Simulation summary

(001)-oriented Sc3BiTe2 surface (space group I4/mmm), film thickness 8.8 Å by HSE06 → theoretical bandgap energy 0.00 eV
ordered Hf0.4Zr0.4Ti0.2N (space group I4mm), neutral Zr antisite on the Hf site (Zr_Hf) (site 1 of 2), supercell of 50 atoms by r2SCAN → average nearest-neighbor outward relaxation at the defect site 0.044 Å, maximum host-atom displacement Δr_max 0.055 Å
YNi2Cu4 (space group I4/mmm), (101) surface, 3.8 Å film by r2SCAN → theoretical bandgap energy 0.00 eV
CaAu7 (space group Fm-3m), neutral Ca antisite on the Au site (Ca_Au) (next to 10 Au and 2 Ca), supercell of 32 atoms by MS1 → N(E) within ~0.4 eV of EF 0.316 states/eV per atom